In2GaTe3 (P-3m1), -2% biaxial strain in the (0001) plane
functional: HSE06
calculated band gap E_g: 0.00 eV

L11 PdAg (R-3m)
functional: HSE06
calculated band gap E_g: 0.00 eV

ordered BaZn2AlSi0.5Ge0.5 (Amm2, orthorhombic), -2.25% [001] uniaxial strain, lateral dimensions fixed
functional: HSE06
calculated band gap E_g: 0.00 eV

CaCo2SiGe (I4mm)
functional: r2SCAN
calculated band gap E_g: 0.00 eV